Simulation summary

crystal; system; functional; remark; isotropic component of the phosphorus-31 hyperfine tensor [MHz]; b(³¹P) (A∥ = a + 2b) [MHz]
zinc-blende GaP; tin incorporated on the phosphorus sublattice, charge +1, spin 1, about C3v symmetry, nucleus: P with 4 Ga at 2.35 to 2.36 Å, 7.72 Å from the atom with the most spin, mean of 6 alike; PBEsol on HSE06 geometries; "the ground state is unsure; the isotropic part lacks core polarization; in a test radical the isotropic part was over 25% off the all-electron value"; 6.25; 5.06
ZB InP; silicon incorporated on the indium sublattice neighboring a hydrogen interstitial defect, charge +1, spin 1/2, about C3v symmetry, nucleus: P with 4 In at 2.55 to 2.56 Å, 8.67 Å from the atom with the most spin, mean of 3 alike; DD-PBE0 on HSE06 geometries; "this charge is never the stable one; the isotropic part lacks core polarization"; 28.9; 4.92